CaHPO4 (P-1): theory against experiment

Formation energy. Measurements give -1820 kJ/mol, or -2.695 eV/atom (formation enthalpy, triclinic, 298 K). Calculations give -2.556 eV/atom with r2SCAN meta-GGA.

Density. Measurements give 2.89 g/cm³, 2.929 g/cm³ (monetite, specific gravity), 2.9 g/cm³ and 2.92 g/cm³ (298 K). Calculations give 2.88 g/cm³ with r2SCAN meta-GGA.